crystal & case & theory & remark & transition level below conduction band (+2/0, between each charge's most stable site) [eV] \\
\hline
V_O defect in amorphous InGaZnO$_{4}$ generated with a cooling rate of 270 K/ps & model 2 (168 atoms/cell) & DD-PBE0 & a learned potential made the glass; not checked against measurements; corrected for the glass's own relaxation & 0.18 \\